DFT results

PhSH adsorbed on amorphous HfO2 with 6.7 OH per nm², coverage 0.84 per nm², intact by ωB97M-V//r2SCAN+rVV10 (remark: not checked against measurements; one small patch, and a learned potential made the glass) -> binding energy to the surface (negative if bound) -1.10 eV
atomic O adsorbed on α-cristobalite SiO2(101) with 4.9 F per nm², coverage 0.61 per nm² by r2SCAN+rVV10 (remark: not checked against measurements; a bond of the surface opens) -> binding energy to the surface (negative if bound) -1.08 eV, E(adsorbate/surface) − E(surface) − ½E(O2) 1.76 eV
SiH4 adsorbed on bare GaP(110), coverage 0.80 per nm², intact by HSE06-D3//r2SCAN+rVV10 (remark: the same calculation in r2SCAN+rVV10 missed its lab check) -> binding energy to the surface (negative if bound) -0.49 eV
Si2Cl6 on Si(100)-(2×1) with each dimer atom capped by a single H, coverage 0.85 per nm², intact by RPBE-D3//r2SCAN+rVV10 (remark: not checked against measurements) -> binding energy to the surface (negative if bound) -0.43 eV
HF on free-standing graphene, coverage 0.77 per nm², intact by RPA@PBEsol//r2SCAN+rVV10 (remark: not checked against measurements) -> binding energy to the surface (negative if bound) -0.07 eV
SiH3Cl adsorbed on Si-terminated TiSi(210) (axes b < c < a) by rev-vdW-DF2 (remark: this method missed its lab check) -> ΔE_ads (negative for stable adsorption) -1.45 eV, ΔE_f (vs. SiH4(g), HCl(g), H2(g)) -2.21 eV
NH2 on the bare surface of amorphous InGaZnO4, coverage 0.86 per nm², intact by HSE06-D3//r2SCAN+rVV10 (remark: not checked against measurements; the gap nearly closes, so it's sensitive to the cell and method; one small patch, and a learned potential made the glass) -> binding energy to the surface (negative if bound) -1.03 eV
Zr(NEtMe)4 adsorbed on β-Si3N4(0001) with 6.0 F and 6.0 NH per nm², coverage 0.67 per nm², intact by r2SCAN+rVV10 (remark: not checked against measurements) -> binding energy to the surface (negative if bound) -0.77 eV
Cr(CO)6 adsorbate on a hydroxylated TiO2(001) anatase surface with a terminal OH coverage of 4.7 per nm², coverage 0.78 per nm², intact by HSE06-D3//r2SCAN+rVV10 (remark: not checked against measurements; the real surface's reconstruction is left out) -> binding energy to the surface (negative if bound) -0.69 eV
(CH3)2NNH2(ads) on Ni(111) by r2SCAN+rVV10//rev-vdW-DF2 (remark: the same calculation in rev-vdW-DF2 missed its lab check) -> ΔE_ads (negative for stable adsorption) -1.64 eV, ΔE_f (vs. CH4(g), NH3(g), H2(g)) 2.11 eV
CH3Cl adsorbed on Si-terminated PtSi(011) (axes b < a < c) by optB88-vdW//rev-vdW-DF2 (remark: the same calculation in rev-vdW-DF2 missed its lab check) -> ΔE_ads (negative for stable adsorption) -0.36 eV, ΔE_f (vs. CH4(g), HCl(g), H2(g)) 0.46 eV
PCl3 adsorption complex on clean Rh(111), coverage 1.01 per nm², intact by r2SCAN+rVV10 (remark: this method missed its lab check; at best metastable, as a reacted form is lower in r2SCAN+rVV10) -> binding energy to the surface (negative if bound) -2.37 eV
SiMe3Cl adsorbed on fluorinated α-Al2O3(0001), with 15.3 bridging F per nm², coverage 0.73 per nm², intact by HSE06-D3//r2SCAN+rVV10 (remark: not checked against measurements) -> binding energy to the surface (negative if bound) -0.43 eV
SiCl4 adsorbed on the clean GaN(10-10) surface, coverage 1.01 per nm², intact by RPA+rSE@PBEsol//r2SCAN+rVV10 (remark: not checked against measurements; at best metastable, as a reacted form is lower in r2SCAN+rVV10) -> binding energy to the surface (negative if bound) -0.58 eV
CH3NCH2(ads) on W(110) by rev-vdW-DF2 (remark: this method missed its lab check) -> ΔE_ads (negative for stable adsorption) -2.82 eV, ΔE_f (vs. CH4(g), NH3(g), H2(g)) 0.28 eV
NMe3 adsorbed on 4H-SiC(0001), with one OH on each top Si atom, coverage 1.02 per nm², intact by ωB97M-V//r2SCAN+rVV10 (remark: not checked against measurements; an idealized termination) -> binding energy to the surface (negative if bound) -0.59 eV